Simulation summary

compound, case, theory, remark, result
bond scission in adsorbed SiH2F2 yielding SiHF2* + H* on the Si/Ti-terminated (131) plane of the C54 polymorph of TiSi2 (Miller indices for a < b < c), -, harmonic transition-state theory on RPBE//rev-vdW-DF2, -, "log10 of the forward rate constant in s⁻¹ (200 °C) 13.0; log10 of the forward rate constant in s⁻¹ (300 °C) 13.0; log10 of the forward rate constant in s⁻¹ (400 °C) 13.0; log10 of the backward rate constant in s⁻¹ (300 °C, per site at unit coverages) 9.1; log10 of the reaction probability per collision from the gas (300 °C) -0.1"
peroxide-type STH defect (q = +2) in a-InGaZnO (In/Ga/Zn = 2/1/1), "on atoms at most a few Å from an O site at the VB maximum, starting bond distances to Zn/In/In = 1.92/2.06/2.13 Å, E_C − E_F = 0, ref. perfect film", HISS, "a learned potential made the glass; not checked against measurements, and a related check on crystals missed; one site in one model", formation energy (charge +2) 3.93 eV
α-quartz SiO2(0001) with 9.7 geminal silanols per nm², "band of the O-H stretch of hydrogen-bonded OH bonded to Si (the lower in wavenumber of 2 such; 7 modes per cell), 1.4 nm² cell", rev-vdW-DF2, -, mean length of the stretching bonds 0.992 Å
amorphous-phase InGaZnO4, "O atom (bonded to 3 Ga and 1 Zn; 2.93 Å from the defect) at an O vacancy (charge +2; the missing O was bonded to 1 In, 1 Ga and 2 Zn; nearest metals Ga at 2.0 Å, Zn at 2.1 Å, Zn at 2.2 Å, In at 2.4 Å and Ga at 3.5 Å)", HSE06 on r2SCAN geometries, such values missed their lab check; a learned potential made the glass, quadrupole coupling C_Q of ¹⁷O 3.48 MHz